compound, space group, system, theory, remark, result
gallium nitride, -, Be–Mn complex (Be_Ga–Mn_Ga), hybrid DFT (HSE06), -, E_bind for Be_Ga (q = -1) + Mn_Ga (q = +2) ⇌ (Be_Ga-Mn_Ga) (q = +1) (energy released on pairing) 1.09 eV; E_bind for Be_Ga (q = -1) + Mn_Ga (q = +1) ⇌ (Be_Ga-Mn_Ga) (q = 0) (energy released on pairing) 0.57 eV; E_bind for Be_Ga (q = -1) + Mn_Ga (q = 0) ⇌ (Be_Ga-Mn_Ga) (q = -1) (energy released on pairing) 0.10 eV; E_bind for Be_Ga (q = -1) + Mn_Ga (q = -1) ⇌ (Be_Ga-Mn_Ga) (q = -2) (energy released on pairing) -0.44 eV
alpha-quartz silica, P3221, C–vacancy complex (C_Si–V_O), hybrid DFT (HSE06), C_Si–v_O(0) may not be converged; C_Si–v_O(0) has rearranged away from the named sites, E_bind for Fermi level in the middle of the gap (energy released on pairing) 0.62 eV; E_bind for neutral pair from neutral constituents (energy released on pairing) 0.62 eV
monoclinic hafnium oxide, -, Sn–vacancy complex (Sn_Hf–V_O), PBE0, -, E_bind for Sn_Hf (q = 0) + V_O (q = +2) ⇌ (Sn_Hf-V_O) (q = +2) (energy released on pairing) 0.38 eV; E_bind for Sn_Hf (q = 0) + V_O (q = 0) ⇌ (Sn_Hf-V_O) (q = 0) (energy released on pairing) 1.99 eV; E_bind for Sn_Hf (q = -1) + V_O (q = 0) ⇌ (Sn_Hf-V_O) (q = -1) (energy released on pairing) 2.09 eV; E_bind for Sn_Hf (q = -2) + V_O (q = 0) ⇌ (Sn_Hf-V_O) (q = -2) (energy released on pairing) 1.33 eV
monoclinic HZO, Pc, "Ta–vacancy complex (Ta_Hf–V_O), ordered alloy structure", hybrid DFT (HSE06), some electrons of Ta_Hf(-3) may be the host's own, E_bind for Ta_Hf (q = -3) + V_O (q = 0) ⇌ (Ta_Hf-V_O) (q = -3) (energy released on pairing) 1.25 eV
beta-gallium oxide, -, N–vacancy complex (N_O–V_Ga), hybrid DFT (HSE06), N_O–v_Ga can rearrange into a lower defect; v_Ga(+2) can rearrange into a lower defect; the host may rearrange around v_Ga(+2); v_Ga can rearrange into a lower defect, E_bind for Fermi level at the host's own trapped hole's level (energy released on pairing) 5.90 eV
4H-silicon carbide, P63mc, P–vacancy complex (P_Si–V_Si), DFT (r2SCAN), P_Si–v_Si(+1) can rearrange into a lower defect; P_Si–v_Si can rearrange into a lower defect; v_Si can rearrange into a lower defect, E_bind for P_Si (q = +1) + V_Si (q = 0) ⇌ (P_Si-V_Si) (q = +1) (energy released on pairing) 0.12 eV
rutile germanium dioxide, P42/mnm, Sb–vacancy complex (Sb_Ge–V_O), PBE0, -, E_bind for Sb_Ge (q = +1) + V_O (q = +2) ⇌ (Sb_Ge-V_O) (q = +3) (energy released on pairing) -1.48 eV; E_bind for Sb_Ge (q = +1) + V_O (q = 0) ⇌ (Sb_Ge-V_O) (q = +1) (energy released on pairing) 1.35 eV
corundum (alumina), -, Cl–Zr complex (Cl_O–Zr_Al), hybrid DFT (HSE06), some electrons of Cl_O–Zr_Al(-3) may be the host's own; the host may rearrange around Cl_O(-1), E_bind for Cl_O (q = -1) + Zr_Al (q = -1) + e⁻ ⇌ (Cl_O-Zr_Al) (q = -3) (energy released on pairing) 1.30 eV
hexagonal lanthanum oxide, -, Zr–vacancy complex (Zr_La–V_La), PBE0, the host may rearrange around Zr_La–v_La(0); the host may rearrange around v_La(-1), E_bind for Zr_La (q = +1) + V_La (q = -1) ⇌ (Zr_La-V_La) (q = 0) (energy released on pairing) 0.94 eV
aluminum arsenide, -, Be–Be complex (Be_Al–Be_Al), DFT (r2SCAN), -, E_bind for Be_Al (q = -1) + Be_Al (q = -1) ⇌ (Be_Al-Be_Al) (q = -2) (energy released on pairing) -0.39 eV
baddeleyite (zirconia), -, C–N complex (C_O–N_O), PBE0, the host may rearrange around C_O(+4); a level of C_O–N_O may be missing, E_bind for C_O (q = +4) + N_O (q = -1) ⇌ (C_O-N_O) (q = +3) (energy released on pairing) 3.00 eV
silicon, -, C–N complex (C_Si–N_Si), hybrid DFT (HSE06), -, E_bind for Fermi level at the valence band maximum (energy released on pairing) 0.09 eV; E_bind for Fermi level in the middle of the gap (energy released on pairing) 0.56 eV; E_bind for Fermi level at the conduction band minimum (energy released on pairing) 0.91 eV; E_bind for neutral pair from neutral constituents (energy released on pairing) 0.56 eV
zinc-blende InP, F-43m, Mg on In's site next to S on P's site, DFT (r2SCAN), -, E_bind for Mg_In (q = -1) + S_P (q = +1) ⇌ (Mg_In-S_P) (q = 0) (energy released on pairing) 0.60 eV
gallium arsenide, -, S–vacancy complex (S_As–V_As), hybrid DFT (HSE06), S_As–v_As(-1) can rearrange into a lower defect; the host may rearrange around S_As–v_As(-1); S_As–v_As can rearrange into a lower defect; v_As can rearrange into a lower defect, E_bind for S_As (q = +1) + V_As (q = -1) + e⁻ ⇌ (S_As-V_As) (q = -1) (energy released on pairing) 0.61 eV
zinc-blende GaP, F-43m, vacancy of P next to interstitial H, DFT (r2SCAN), v_P–H_i(-2) can rearrange into a lower defect; v_P–H_i can rearrange into a lower defect; v_P can rearrange into a lower defect, E_bind for V_P (q = -1) + H_i (q = -1) ⇌ (V_P-H_i) (q = -2) (energy released on pairing) 1.37 eV
monoclinic IGZO, P2/m, "N–N complex (N_O–N_O), ordered alloy structure", PBE0, -, E_bind for N_O (q = -1) + N_O (q = 0) ⇌ (N_O-N_O) (q = -1) (energy released on pairing) 0.00 eV; E_bind for N_O (q = -1) + N_O (q = -1) ⇌ (N_O-N_O) (q = -2) (energy released on pairing) -0.21 eV
aluminum nitride, -, Sc–Zr complex (Sc_Al–Zr_Al), hybrid DFT (HSE06), -, E_bind for Sc_Al (q = 0) + Zr_Al (q = +1) ⇌ (Sc_Al-Zr_Al) (q = +1) (energy released on pairing) 0.01 eV; E_bind for Sc_Al (q = 0) + Zr_Al (q = 0) ⇌ (Sc_Al-Zr_Al) (q = 0) (energy released on pairing) 0.26 eV; E_bind for Sc_Al (q = 0) + Zr_Al (q = -1) ⇌ (Sc_Al-Zr_Al) (q = -1) (energy released on pairing) 0.69 eV
beta-silicon nitride, P63/m, Ge–P complex (Ge_Si–P_Si), hybrid DFT (HSE06), Ge_Si–P_Si(-3) has rearranged away from the named sites; some electrons of Ge_Si–P_Si(-3) may be the host's own, E_bind for Ge_Si (q = -2) + P_Si (q = -1) ⇌ (Ge_Si-P_Si) (q = -3) (energy released on pairing) -0.39 eV
c-indium oxide, -, C–W complex (C_O–W_In), DFT (r2SCAN), the host may rearrange around C_O–W_In(+8); C_O–W_In(+8) may not be converged; C_O(+5) may not be converged; a level of C_O–W_In may be missing, E_bind for C_O (q = +5) + W_In (q = +3) ⇌ (C_O-W_In) (q = +8) (energy released on pairing) -5.03 eV
cubic carbon, Fd-3m, B–H complex (B_C–H_i), DFT (r2SCAN), -, E_bind for B_C (q = -1) + H_i (q = +1) ⇌ (B_C-H_i) (q = 0) (energy released on pairing) 2.48 eV; E_bind for B_C (q = -1) + H_i (q = 0) ⇌ (B_C-H_i) (q = -1) (energy released on pairing) -0.06 eV; E_bind for B_C (q = -1) + H_i (q = -1) ⇌ (B_C-H_i) (q = -2) (energy released on pairing) -1.12 eV
tetragonal hafnium silicate, I41/amd, vacancy–vacancy complex (V_O–V_Si), hybrid DFT (HSE06), v_O–v_Si(+2) can rearrange into a lower defect; the host may rearrange around v_O–v_Si(+2); v_O–v_Si can rearrange into a lower defect; v_Si(0) can rearrange into a lower defect; v_Si can rearrange into a lower defect, E_bind for V_O (q = +2) + V_Si (q = 0) ⇌ (V_O-V_Si) (q = +2) (energy released on pairing) 3.51 eV
zinc-blende SiGe, -, "P–P complex (P_Si–P_Si), ordered alloy structure", DFT (r2SCAN), P_Si–P_Si(+2) can rearrange into a lower defect; P_Si–P_Si can rearrange into a lower defect; P_Si(+1) can rearrange into a lower defect, E_bind for P_Si (q = +1) + P_Si (q = +1) ⇌ (P_Si-P_Si) (q = +2) (energy released on pairing) -0.28 eV